Computed values

## orthorhombic K₄P₃ (space group Cmcm), r2SCAN-relaxed structure, a < b < c
DFT (PBEsol) results
remark: without dispersion, so weakly bound layers or chains may lie too far apart
mean Fermi velocity: 3.00 ×10⁵ m/s

## (100)-oriented Si slab with a 2×1 reconstruction and every dimer atom singly terminated by F, one impact of a neutral 15 eV Ar atom, incident along the normal, aimed at a point 0.1 Å from the highest atom, which is F, on a line that passes 0.11 Å from F 1.5 Å above the top and 0.60 Å from Si at the top, slab at 0 K
r²SCAN molecular dynamics results
remark: not checked against measurements; one trajectory, not a mean
number of the slab's bonds left broken (between the atoms that remain, after relaxing): 1
number of new bonds in the slab (between the atoms that remain, after relaxing): 1

## S at the Σ11 (332)[1-10] symmetric tilt grain boundary in fcc Cu, one solute atom per 1.20 nm²
DFT (r2SCAN) results
remark: only its sign was checked against measurements
Rice-Wang change in the work of separation per solute atom (negative if embrittling) (solute at its most stable site on either fracture surface): -1.85 eV
change in the work of separation per area (solute at its most stable site on either fracture surface): -0.25 J/m²

## amorphous InGaZnO4 (cooled at 270 K/ps), O atom (bonded to 2 Ga and 1 Zn; 2.80 Å from the defect) at an O vacancy (charge 0; the missing O was bonded to 1 In, 1 Ga and 2 Zn; nearest metals Zn at 1.8 Å, Ga at 1.9 Å, In at 2.0 Å, Zn at 2.5 Å and Zn at 3.7 Å)
LAK on r²SCAN geometries results
remark: such values missed their lab check; a learned potential made the glass
quadrupole coupling C_Q of ¹⁷O: 5.00 MHz